DFT results

## hydrogen-terminated germanium (100)-(2×1) with one hydrogen atom at each end of every dimer, band of the rock of CH3 bonded to N (the 2nd highest in wavenumber of 3 such; one mode per cell) at the reacting site after the step Ge-H* + SiMe3(NMe2) → Ge-NMe2* + SiHMe3, supercell cross-section 1.3 nm²
rev-vdW-DF2 results
remark: not checked against measurements; the product may have lower forms
out-of-plane IR intensity per cell: 1.5 km/mol